Computed values

PBEsol predicts that Se substituting for Br in a sheet of Sc2O2ClBr (1 in 4) has an energy of substitution of 2.70 eV. PBEsol gives a neutral native Sn interstitial (Sn_i) in tetragonal La2Rh4CuSn3 [P-4m2] (simulation box of 30 atoms) a density of electronic states g(E) within roughly 0.4 eV on either side of the Fermi level of 0.556 states/eV per atom. r2SCAN gives a neutral As vacancy in La6Sb3As2Te [C2/m] (36-atom cell) an average outward breathing displacement of the defect's nearest neighbours of 0.110 Å and a largest displacement magnitude among host-lattice atoms of 0.139 Å. SCAN+rVV10 predicts that Pb incorporated on the In sublattice (PbIn) (next to 6 Cu and 6 In) in monoclinic CuIn [C2/m] (on 1 of 15 sublattice sites) (remark: doubtful: it includes the strain energy of another functional's geometry) has an energy of substitution of 0.92 eV. HSE06 gives a neutral Ga vacancy in Li2TlGaSe4 [I-4] (64-atom cell) a theoretical widest DOS gap near the Fermi level E_F of 0.867 eV, a theoretical HOMO-LUMO gap of 0.867 eV, a total magnetic moment per cell of 1 μ_B and a largest on-site spin moment of 0.169 μ_B. LDA gives a neutral Si vacancy (site 6 of 10) in Sn3GeSi10 [Cm] (42-atom cell, from the pure elements) (remark: doubtful: it includes the strain energy of another functional's geometry) a formation energy E_f of 2.51 eV. PBEsol predicts that Zn incorporated on the Mo sublattice (ZnMo) (site 1 of 2) in trigonal MoN [P31c] (on 1 of 24 sublattice sites) has an energy of substitution of 1.96 eV. MACE-MPA-0 (machine-learned potential) gives Sb incorporated on the P sublattice (SbP) in tetragonal SrRhPF [P4/nmm] (on 1 of 8 sublattice sites) an energy of substitution of 0.58 eV. HSE06 predicts that tetragonal Cs3RbPd2H8 [P-4] (remark: doubtful: it includes the strain energy of another functional's geometry) has an E_mix (ref. Cs2PdH4 and Rb2PdH4, both P42/mnm) of 1.948 meV atom⁻¹. PBEsol predicts that the (1 1 0) face of B2 KF (slab thickness = 11.2 Å) has a surface energy γ of 0.32 J m⁻². PBEsol predicts that P incorporated on the Pb sublattice (PPb) (site 1 of 2) in orthorhombic Pb3O4 [Pbam] (on 1 of 12 sublattice sites) (remark: doubtful) has a total magnetic moment per cell of 0.333 μ_B and a largest on-site spin moment of 0.057 μ_B. MS-PBEl predicts that Ni incorporated on the Co sublattice (NiCo) in tetragonal Ti3CoZn2 [P4/mmm] (on 1 of 4 sublattice sites) has a spin polarisation of the electronic states near the Fermi level of 31.39 % and a largest on-site spin moment of 1.434 μ_B.